r²SCAN predicts that RuSn [Pm-3m, cubic] has a K_0 of 192 GPa.

r²SCAN+rVV10 gives Zn2SeS [P3m1, trigonal] a K_0 of 73 GPa.

r²SCAN predicts that Mo12GeSi3 [Pmmm, orthorhombic] has a K_0 of 262 GPa.

r²SCAN predicts that ScCo2Ni2InSn2 [P-4m2, tetragonal] has a K_0 of 123 GPa.

r²SCAN gives PdSb2O6 [P-31m] a K_0 of 140 GPa.

r²SCAN predicts that Pd9ZnSb2 [P4/mmm, tetragonal] has a K_0 of 165 GPa.

r²SCAN+rVV10 predicts that Cd2Te3O9 [P2_1/c, monoclinic] has a K_0 of 91 GPa.

r²SCAN predicts that LiYI4 [P2/c] has a K_0 of 10 GPa.

r²SCAN+U gives CaNi8Co3(PO4)8 [P1, triclinic] a K_0 of 103 GPa.

r²SCAN gives TcPd2 [Immm] a K_0 of 190 GPa.

r²SCAN gives Lu3BC3 [Cmcm] a K_0 of 131 GPa.

r²SCAN+rVV10 gives Mg2ZnS3 [Cmc2_1, orthorhombic] a K_0 of 67 GPa.

r²SCAN predicts that Mn4FeGa [Cmmm, orthorhombic] has a K_0 of 105 GPa.

r²SCAN+rVV10 gives MgCd4Te5 [I-4] a K_0 of 42 GPa.

r²SCAN+U gives Ca3CdFe12Ti16O48 [R3, rhombohedral] a K_0 of 207 GPa.

r²SCAN+U gives VMo7(P2O7)8 [P-1, triclinic] a K_0 of 61 GPa.

r²SCAN gives ErCuW2O8 [P-1, triclinic] a K_0 of 103 GPa.

r²SCAN predicts that CaThRh4 [F-43m, cubic] has a K_0 of 159 GPa.

r²SCAN predicts that Sm2Cu5Al5 [Pmmm, orthorhombic] has a K_0 of 109 GPa.

r²SCAN+D4 gives Ag2SeCl6 [R-3, rhombohedral] a K_0 of 18 GPa.

PBEsol gives Y2NiGaSn5 [Amm2] a K_0 of 75 GPa.

PBEsol gives Cu16Cd7ZnO32 [I-4, tetragonal] a K_0 of 144 GPa.

r²SCAN+rVV10 gives double perovskite Ca2AlNbO6 a K_0 of 193 GPa.

r²SCAN+rVV10 predicts that Rb2US4 [I4/mmm, tetragonal] has a K_0 of 35 GPa.